DFT results

TiCo2Zn3 [Cmmm] was studied in r2SCAN meta-GGA, where its total magnetic moment per atom equals 0.40 μB per atom.
Within DFT (PBEsol), Ca2MnBiO6 [C2/m] is found to have a total magnetic moment per atom of 0.27 μB per atom.
Heusler NbCo2Al (spiral order, spins rotating in 120° steps) was studied in DFT (PBEsol), where its total magnetic moment per atom equals 0.00 μB per atom. Experimentally, NbCo2Al (L2_1, Fm-3m) has a saturation moment per atom of 0.338 μB.
VS (vanadium monosulfide) [P6_3mc] (↑↑ spin arrangement) was studied in HSE06 hybrid DFT, where its total magnetic moment per atom equals 1.50 μB per atom.
Y2FeC [Immm] (collinear AFM, moments changing sign from one (110) plane to the next) was studied in AM05, where its total magnetic moment per atom equals 0.00 μB per atom.
LaCo2Ga [P6_3/mmc] was studied in BEEF-vdW, where its total magnetic moment per atom equals 0.25 μB per atom.
Ruddlesden-Popper Sr2FeO4 (AFM ↑↓↑↓) was studied in DFT (PBEsol), where its total magnetic moment per atom equals 0.00 μB per atom.
InMn2Rh3 [P4/mmm] ([001] axis strained by +1.6%, remaining dimensions unchanged) was studied in EV93, where its total magnetic moment per atom equals 1.40 μB per atom.